{"compound": "RhPt5", "space_group": "Cmmm", "method": "HSE06", "lowest ω_opt(Γ) (< 0 if imaginary) [1/cm]": 100.0}
{"compound": "BaSrCdLaTe4", "space_group": "P2/m", "method": "PET-OMat-S (machine-learned potential)", "lowest ω_opt(Γ) (< 0 if imaginary) [1/cm]": 36.81}
{"compound": "Al6Te2Se3S", "space_group": "P3m1", "method": "r²SCAN+D3(BJ)", "lowest ω_opt(Γ) (< 0 if imaginary) [1/cm]": 17.34}
{"compound": "Ru2PtAl4", "space_group": "R-3m", "method": "MACE-MPA-0 (machine-learned potential)", "lowest ω_opt(Γ) (< 0 if imaginary) [1/cm]": 121.5}
{"compound": "Bi2O2ClBr", "system": "two-dimensional crystal, both in-plane lattice constants changed by -1%", "method": "LDA", "lowest ω_opt(Γ) (< 0 if imaginary) [1/cm]": 70.87}
{"compound": "Hf3PdCoAuAl3", "space_group": "P-6", "method": "PET-OMat-S (machine-learned potential)", "lowest ω_opt(Γ) (< 0 if imaginary) [1/cm]": 79.28}
{"compound": "As2O2Se", "space_group": "I4/mmm", "method": "MACE-MPA-0 (machine-learned potential)", "lowest ω_opt(Γ) (< 0 if imaginary) [1/cm]": -127.7}
{"compound": "half-Heusler MgCuSb", "method": "LDA", "lowest ω_opt(Γ) (< 0 if imaginary) [1/cm]": 176.0}
{"compound": "Mg3PtAg2", "space_group": "P4/mmm", "method": "PBEsol", "lowest ω_opt(Γ) (< 0 if imaginary) [1/cm]": 79.12, "589 nm reflectivity [%]": 72.22, "refractive index at a wavelength of 589 nm": 1.515, "589 nm extinction coefficient": 3.935, "refractive index at a wavelength of 193 nm": 0.851, "193 nm extinction coefficient": 1.292}
{"compound": "Hf2Co2Cu", "space_group": "P4/mbm", "method": "PET-OMat-S (machine-learned potential)", "lowest ω_opt(Γ) (< 0 if imaginary) [1/cm]": 52.85}
{"compound": "IrGa2Al6", "space_group": "P-62m", "method": "HSE06", "lowest ω_opt(Γ) (< 0 if imaginary) [1/cm]": 91.26}
{"compound": "BeCu2TiSe4", "space_group": "I-42m", "method": "PET-OMAD-S (machine-learned potential)", "lowest ω_opt(Γ) (< 0 if imaginary) [1/cm]": 62.05}
{"compound": "ScCo2", "space_group": "Fd-3m", "method": "PBEsol", "lowest ω_opt(Γ) (< 0 if imaginary) [1/cm]": 159.4}
{"compound": "C4H4BI3N2", "space_group": "P-1", "method": "PET-MAD-S 1.6+D3(BJ) (machine-learned potential)", "lowest ω_opt(Γ) (< 0 if imaginary) [1/cm]": 30.98}
{"compound": "hexagonal CrSi2", "system": "[0001] axis strained uniaxially by -0.5%", "method": "r2SCAN", "lowest ω_opt(Γ) (< 0 if imaginary) [1/cm]": 210.6}
{"compound": "BaZrHf2O7", "space_group": "C2", "method": "PBEsol", "lowest ω_opt(Γ) (< 0 if imaginary) [1/cm]": 90.37, "average high-frequency dielectric constant": 4.908, "polarization-averaged long-wavelength refractive index": 2.216}
{"compound": "C18H10Cl2O2S2", "space_group": "P-1", "system": "-1.2% uniaxial strain along [100]", "method": "r²SCAN+D3(BJ)", "lowest ω_opt(Γ) (< 0 if imaginary) [1/cm]": 57.27}
{"compound": "NiAg7", "space_group": "I4/mmm", "method": "PBEsol", "lowest ω_opt(Γ) (< 0 if imaginary) [1/cm]": 86.66}
{"compound": "C4H7I2NS2", "space_group": "Cc", "method": "r2SCAN", "lowest ω_opt(Γ) (< 0 if imaginary) [1/cm]": 24.01, "average high-frequency dielectric constant": 3.586, "polarization-averaged long-wavelength refractive index": 1.894}
{"compound": "Sc2Rh4ZnIn", "space_group": "R-3m", "method": "PET-OMat-S (machine-learned potential)", "lowest ω_opt(Γ) (< 0 if imaginary) [1/cm]": 99.31}
{"compound": "MgIn2SnN4", "space_group": "I-42m", "method": "PBEsol", "lowest ω_opt(Γ) (< 0 if imaginary) [1/cm]": 132.3}
{"compound": "Zn2MoO4", "space_group": "C2/c", "method": "MACE-MPA-0 (machine-learned potential)", "lowest ω_opt(Γ) (< 0 if imaginary) [1/cm]": 12.58}
{"compound": "Sc2Hf3Fe", "space_group": "P63/mmc", "method": "r2SCAN", "lowest ω_opt(Γ) (< 0 if imaginary) [1/cm]": 42.57}
{"compound": "Mn2AlInN", "space_group": "P4/mmm", "method": "SevenNet-l3i5 (machine-learned potential)", "lowest ω_opt(Γ) (< 0 if imaginary) [1/cm]": 83.00}